DFT results

Formula; Symmetry; System; Method; Result
CrNbSe4S; P2_1/m; -; r2SCAN+rVV10; "exfoliation energy normalised by in-plane area 26.0 meV/Å²; E_exf 66 meV per atom; density of states D(EF) of the free-standing layer 0.22 per eV per atom; energy overlap between the valence and conduction bands of a single layer 0.41 eV; monolayer WF 5.00 eV"
C12H8CuN4O2; P2_1; -; r2SCAN+rVV10; "exfoliation energy normalised by in-plane area 12.1 meV/Å²; E_exf 16 meV per atom; single-layer ionization energy (IE) 5.20 eV; electron affinity EEA of the free-standing monolayer 3.82 eV; net magnetisation M of the isolated layer 1 μB per formula unit"
Y3C2; P-3m1; -; r2SCAN+rVV10; "exfoliation energy normalised by in-plane area 88.7 meV/Å²; E_exf 202 meV per atom; density of states D(EF) of the free-standing layer 0.56 per eV per atom; monolayer WF 3.81 eV; monolayer thickness between outermost atomic centers 5.43 Å"
Pb3SnBr8; R-3m; -; r2SCAN+rVV10; "exfoliation energy normalised by in-plane area 11.0 meV/Å²; E_exf 61 meV per atom; single-layer ionization energy (IE) 6.67 eV"
Ca3MnCl8; R-3m; -; r2SCAN+U+rVV10; "exfoliation energy normalised by in-plane area 10.6 meV/Å²; E_exf 49 meV per atom; single-layer ionization energy (IE) 7.60 eV; electron affinity EEA of the free-standing monolayer 2.84 eV"
LiPaI4; C2/m; -; r2SCAN+rVV10; "exfoliation energy normalised by in-plane area 12.0 meV/Å²; E_exf 63 meV per atom; exfoliation energy from a more stable stacking 12.4 meV/Å²"
MgCo2Mn4O12; C2; -; r2SCAN+U+rVV10; "exfoliation energy normalised by in-plane area 22.2 meV/Å²; E_exf 24 meV per atom; exfoliation energy from a more stable stacking 23.8 meV/Å²; single-layer ionization energy (IE) 8.73 eV"
SnF2; P-3m1; -; r2SCAN+rVV10; "exfoliation energy normalised by in-plane area 20.2 meV/Å²; E_exf 79 meV per atom; exfoliation energy without layer relaxation 30.0 meV/Å²"
ZrHSCl; R3m; -; r2SCAN+rVV10; "exfoliation energy normalised by in-plane area 19.9 meV/Å²; E_exf 53 meV per atom; exfoliation energy from a more stable stacking 20.1 meV/Å²; ΔV_vac across the monolayer 1.41 eV"
ordered Mg0.75Hg0.25Br2; R-3m; -; r2SCAN+rVV10; "exfoliation energy normalised by in-plane area 11.8 meV/Å²; E_exf 51 meV per atom; single-layer ionization energy (IE) 7.24 eV"
PtS2; P-3m1; -; r2SCAN+rVV10; "exfoliation energy normalised by in-plane area 21.6 meV/Å²; E_exf 79 meV per atom; single-layer ionization energy (IE) 6.68 eV"
Sr2CoIrSi2; P-4m2; -; r2SCAN+rVV10; "exfoliation energy normalised by in-plane area 54.7 meV/Å²; E_exf 145 meV per atom; density of states D(EF) of the free-standing layer 0.86 per eV per atom; monolayer WF 2.77 eV; monolayer thickness between outermost atomic centers 5.29 Å"
C10H8Br2CdN2; Pban; -; r2SCAN+rVV10; "exfoliation energy normalised by in-plane area 17.4 meV/Å²; E_exf 34 meV per atom; single-layer ionization energy (IE) 5.48 eV; electron affinity EEA of the free-standing monolayer 3.58 eV"
YbSnBr4; P2/m; -; r2SCAN+rVV10; "exfoliation energy normalised by in-plane area 11.2 meV/Å²; E_exf 59 meV per atom; single-layer ionization energy (IE) 3.77 eV; electron affinity EEA of the free-standing monolayer 3.40 eV"
Ga2S3; Cmc2_1; -; r2SCAN+rVV10; "exfoliation energy normalised by in-plane area 18.0 meV/Å²; E_exf 39 meV per atom; single-layer ionization energy (IE) 6.93 eV; electron affinity EEA of the free-standing monolayer 4.59 eV"
Ta2CTe2; P-3m1; -; r2SCAN+rVV10; "exfoliation energy normalised by in-plane area 26.5 meV/Å²; E_exf 54 meV per atom; density of states D(EF) of the free-standing layer 0.21 per eV per atom; energy overlap between the valence and conduction bands of a single layer 0.45 eV; monolayer WF 4.38 eV"
C17H11LaO11; P-1; -; r2SCAN+rVV10; "exfoliation energy normalised by in-plane area 22.9 meV/Å²; E_exf 36 meV per atom; exfoliation energy without layer relaxation 30.9 meV/Å²; single-layer ionization energy (IE) 5.94 eV"
ZrVTe4; C2/m; -; r2SCAN+rVV10; "exfoliation energy normalised by in-plane area 21.5 meV/Å²; E_exf 91 meV per atom; exfoliation energy from a more stable stacking 22.1 meV/Å²; density of states D(EF) of the free-standing layer 0.36 per eV per atom; monolayer WF 5.22 eV"
Sc3Se4; R-3m; -; r2SCAN+rVV10; "exfoliation energy normalised by in-plane area 17.3 meV/Å²; E_exf 32 meV per atom; exfoliation energy from a more stable stacking 18.7 meV/Å²; density of states D(EF) of the free-standing layer 0.30 per eV per atom; monolayer WF 5.21 eV"
LaGeI; P-3m1; -; r2SCAN+rVV10; "exfoliation energy normalised by in-plane area 13.8 meV/Å²; E_exf 38 meV per atom; density of states D(EF) of the free-standing layer 0.38 per eV per atom; monolayer WF 4.18 eV; monolayer thickness between outermost atomic centers 8.30 Å"
TlUOBr4; C2/m; -; r2SCAN+rVV10; "exfoliation energy normalised by in-plane area 13.6 meV/Å²; E_exf 63 meV per atom; single-layer ionization energy (IE) 6.96 eV"
CaSnS2F; P4/nmm; -; r2SCAN+rVV10; "exfoliation energy normalised by in-plane area 27.2 meV/Å²; E_exf 39 meV per atom; density of states D(EF) of the free-standing layer 0.11 per eV per atom; monolayer WF 5.16 eV; monolayer thickness between outermost atomic centers 11.23 Å"
VS2; P63/mmc; layer: kind 1 of 2; r2SCAN+rVV10; "exfoliation energy normalised by in-plane area 22.1 meV/Å²; E_exf 65 meV per atom; single-layer ionization energy (IE) 5.72 eV; electron affinity EEA of the free-standing monolayer 5.63 eV"
GdI3; R-3; -; r2SCAN+rVV10; "exfoliation energy normalised by in-plane area 11.3 meV/Å²; E_exf 70 meV per atom; single-layer ionization energy (IE) 6.89 eV"